Simulation summary

tetragonal Ta₄NbSe₄ in I4/m was studied in PET-MAD-S 1.6 (machine-learned potential), where its E_f equals -0.61 eV atom⁻¹.
Within hybrid DFT (HSE06), the (100) surface of SrMnPdAs2 in I-4m2 (8.3 Å film) is found to have a net spin moment of 0.78 μ_B/atom.
Within rev-vdW-DF2, the (110) face of orthorhombic Ir₂Ni in Immm (13.0 Å film) is found to have a density of states within about 0.2 eV of the Fermi energy of 1.225 states/eV per atom.
The (010) face of monoclinic ScZr₅N₆ in C2/m (9.6 Å film) was studied in DFT (r2SCAN), where its density of states within about 0.2 eV of the Fermi energy equals 0.369 states/eV per atom.
Within SevenNet-0+D3(BJ) (machine-learned potential), substitutional Se on the C site in orthorhombic Al₄CO₄ in Cmc2₁ (1 in 6) is found to have an energy of substitution of 1.46 eV.
A neutral interstitial N atom in orthorhombic Mg₂Rh in Cmcm (36-atom cell, Mg-rich) was studied in MS-PBEl (remark: doubtful: it includes the strain energy of another functional's geometry), where its formation enthalpy equals 0.62 eV.
Within DFT (LDA), a neutral Nb antisite on the Ru site in orthorhombic TiNbWRu in Pmmm (32-atom cell, from the pure elements) (remark: doubtful: it includes the strain energy of another functional's geometry) is found to have a formation enthalpy of 0.97 eV.
The (110) face of tetragonal NaAlSe₂ in I4̄2d (7.0 Å film) was studied in DFT (r2SCAN), where its conduction band minimum below the vacuum level equals 2.49 eV.
The (101̄0) face of rhombohedral Tl₂MnGeCl₆ in R3̄ (8.3 Å film) was studied in HISS (remark: not the ground state), where its net spin moment equals 0.50 μ_B/atom.
A sheet of YI3 in R-3 (2 layers) was studied in r2SCAN+D3(BJ), where its cleavage energy equals 0.17 J m-2.
Within GAM, tetragonal Sc₄AgCu in P4/mmm is found to have a density of states within about 0.4 eV of the Fermi energy of 1.481 states/eV per atom and a largest atomic spin magnetic moment of 0.000 Bohr magnetons.
tetragonal ScTi₂Ru₃ in P4/mmm was studied in DFT-PBEsol, where its atomic volume equals 14.7 Å³/atom.